Computed values

PBEsol gives ordered Cd0.2Zn0.8S in R3m a direction-averaged hole mass mh (harmonic mean) of 0.482 mₑ, a Hill-averaged shear modulus GH of 29.57 GPa, a Hill Young's modulus EH of 78.27 GPa, a c11 of 119.0 GPa and a c12 of 51.87 GPa. PBEsol predicts that YSeF in P-6m2 has a direction-averaged hole mass mh (harmonic mean) of 0.444 mₑ, a Hill-averaged shear modulus GH of 51.14 GPa, a Hill Young's modulus EH of 131.2 GPa, a c11 of 189.9 GPa and a c12 of 99.37 GPa. LDA predicts that ordered Ca2NCl0.5I0.5 in R-3m has a direction-averaged hole mass mh (harmonic mean) of 0.502 mₑ. vdW-DF2 predicts that NaSr2CsCl6 in R3 (remark: doubtful) has a direction-averaged hole mass mh (harmonic mean) of 3.619 mₑ. MS-B86bl gives BiSbNb2O8 in I-4 a direction-averaged hole mass mh (harmonic mean) of 1.795 mₑ. PBEsol gives Rb2TeS2 in Cmc21 a direction-averaged hole mass mh (harmonic mean) of 0.707 mₑ, a Hill-averaged shear modulus GH of 11.55 GPa, a Hill Young's modulus EH of 28.77 GPa, a ν_VRH of 0.246 and a longitudinal acoustic velocity (polycrystalline average) of 2.956 km s⁻¹. PBEsol gives RbTlIn2Cl4 in P2/m (remark: doubtful) a direction-averaged hole mass mh (harmonic mean) of 0.381 mₑ. SCAN+rVV10 gives Be2Zn4Se4STe in P1 a direction-averaged hole mass mh (harmonic mean) of 0.375 mₑ. PBEsol predicts that NiRe2O8 in P-3m1 has a direction-averaged hole mass mh (harmonic mean) of 3.299 mₑ and a largest local magnetic moment (spin contribution) of 1.609 μ_B. r2SCAN predicts that Al2CaB2O7 in R32 (remark: doubtful) has a direction-averaged hole mass mh (harmonic mean) of 4.458 mₑ. r2SCAN gives MgCdZn3O5 in R3m a direction-averaged hole mass mh (harmonic mean) of 0.686 mₑ. rVV10 predicts that ordered W0.75Mo0.25O2 in Pmm2 has a direction-averaged hole mass mh (harmonic mean) of 0.470 mₑ, a Hill-averaged shear modulus GH of 58.85 GPa, a Hill Young's modulus EH of 149.6 GPa, a highest Γ-point phonon frequency of the simulation cell of 693.9 1/cm and a ν_VRH of 0.271.